Simulation summary

Calculations on the stacking fault with Zhdanov notation (1,2) on (0001) in hexagonal silicon carbide [P6₃mc] (polytype 4H (Ramsdell), Zhdanov stacking sequence running towards the Si face) with HSE06 on r2SCAN geometries yield a −eΔφ across the fault, going toward the cation face (φ = electrostatic potential) of 0.061 eV. With r2SCAN+rVV10, we obtain for the reaction [C4H11O2Si]* + Mo(CO)6 → [C4H11O2Si]Mo(CO)5* + CO at a full inhibitor layer of butyltrihydroxysilane (bound by Si(nBu)(OH)3 + H* → SiC4H11O2* + H2O; 2.8 per nm²) on amorphous SiO2 with 4.1 OH per nm² (1.45 nm² cell) (remark: an unconfirmed saddle; one patch of a glass that a learned potential made; the slab has a lower form) an interatomic distance between the reacting molybdenum and oxygen atoms at the transition state of 2.66 Å and an interatomic distance between the reacting molybdenum and carbon atoms at the transition state of 2.73 Å. Calculations on a Cl atom (bonded to Zr, and to 2 Hf of the surface) of intact adsorbed ZrCl4 on bare monoclinic HfO2(-111) (coverage 0.76 per nm²) with PBEsol ΔSCF on r2SCAN+rVV10 geometries (remark: not checked against measurements; partly dissociated, with a bond stretched by over 18%) yield a Cl 2p3/2 core-level shift (CLS) from the line of Cl bound to Zr in gas-phase ZrCl₄ of -2.23 eV. With DFT-r2SCAN, we obtain for an In atom (bonded to 6 O; 3.85 Å from the defect) at an O vacancy holding one H (charge -1; as H on metal; the missing O was bonded to 2 In and 1 Ga; nearest metals Ga at 1.5 Å, In at 1.8 Å, In at 2.3 Å, Zn at 3.1 Å and Zn at 3.2 Å) in melt-quenched amorphous InGaZnO₄ (quench rate 3 K/ps) (remark: such values missed their lab check, which had only other elements; a learned potential made the glass; it may ionize in a larger cell; metals trap two of the electrons, and in HSE06 such forms are almost never as stable as charge +1) a QCC C_Q for In-115 of -196 MHz and an electric field gradient asymmetry parameter of 0.56.